When the W4VGe2Si(1 0 1) surface (I4/mcm, no. 140) is calculated with r2SCAN, the vacuum work function is 4.60 eV.
When the AgTlO2(01-12) surface (R-3m, no. 166) is calculated with r2SCAN, the vacuum work function is 5.57 eV.
We ran r2SCAN on the layered perovskite RuSr2O4(0 0 1) surface and found that its vacuum work function is 2.39 eV.
When the (11-23) surface of Zr3N (R-3c) is calculated with r2SCAN, the vacuum work function is 3.74 eV.
We ran r2SCAN on the Ag35Sr(11-20) surface (P-6m2, no. 187) and found that its vacuum work function is 3.93 eV.
We ran r2SCAN on the ordered CuSe0.5S0.5(1 2 0) surface (Pna21, no. 33) and found that its vacuum work function is 5.89 eV.
We ran r2SCAN on the Ti3N(11-23) surface (R-3c, no. 167) and found that its vacuum work function is 4.04 eV.
We ran r2SCAN on the (01-12) surface of LaAl2Ge2 (P-3m1) and found that its vacuum work function is 4.00 eV.
When the Ti3SbN(1 1 0) surface (Pm-3m, no. 221) is calculated with r2SCAN, the vacuum work function is 3.16 eV.
We ran r2SCAN on the Hf3KN4(0001) surface (R-3m, no. 166) and found that its vacuum work function is 2.58 eV.
When the MoNaN2(10-11) surface (P63/mmc, no. 194) is calculated with r2SCAN, the vacuum work function is 2.84 eV.
When the AlFe3Sc2(21-30) surface (P63/mmc, no. 194) is calculated with r2SCAN, the vacuum work function is 3.65 eV.